Calculated properties

Task: estimate the PBEsol on HSE06 geometries result for nitrogen replacing oxygen (NO) in bixbyite In2O3 in Ia-3, cubic (charge +2, spin 1/2, about C1 symmetry, nucleus: In with 5 O at 2.09 to 2.19 Å, 3.45 Å from the atom with the most spin) (remark: the isotropic part lacks core polarization).
Answer: isotropic hyperfine coupling constant a_iso for ¹¹⁵In -14.4 MHz and anisotropic ¹¹⁵In hyperfine interaction constant b (A∥ = a + 2b) 1.08 MHz